First-principles data

With MS2, we obtain for beta-Li₃Sb a calculated energy band gap of 0.9 eV. In experiments on it, the band gap is 1.25 eV (β). With PBE0@PBE, we obtain for B2NP (P-4m2) (-1% biaxial strain in the (001) plane) a calculated energy band gap of 2.7 eV. With DFT (PBE), we obtain for TiAl3-type InPd₃ a calculated energy band gap of 0.0 eV. With PW91, we obtain for BaV₂H₂ (barium vanadium hydride) (P3̄m1, No. 164) a calculated energy band gap of 0.0 eV. Calculations on TlSbO3 (R-3) with HSE06@PBE yield a calculated energy band gap of 3.2 eV. With HSE06@PBE, we obtain for KNO₃ (R3m, No. 160) (at a pressure of 16 GPa) a calculated energy band gap of 5.0 eV. Calculations on ordered Mg₀.₅Hg₀.₅S (P4̄m2, No. 115) (same cell size and shape as CdHgS₂) with WC yield a calculated energy band gap of 0.9 eV. Calculations on ZnGeN₂ (R3̄m, No. 166) (under biaxial strain of +2.4% in the (0001) plane) with DFT (PBEsol) yield a calculated energy band gap of 0.6 eV. Measurements on unstrained ZnGeN2 (orthorhombic, Pna21) find a band gap of 3.3 eV.